Calculated properties

According to r2SCAN, Ca2MgAg3 [P-3m1] has a mean imaginary part of the interband dielectric function from 800 to 2500 nm of 38.

According to r2SCAN, VRuAs [Pnma] has a size of the Ru NMR quadrupolar coupling CQ of 27.1 MHz, a highest ν_NQR(Ru) of 8.12 MHz, a zz component of the As electric-field-gradient tensor in its principal axis system of 5.37 ×10²¹ V/m², an As quadrupolar asymmetry parameter ηQ of 0.77, a size of the As NMR quadrupolar coupling CQ of 40.4 MHz and a highest ν_NQR(As) of 22.1 MHz.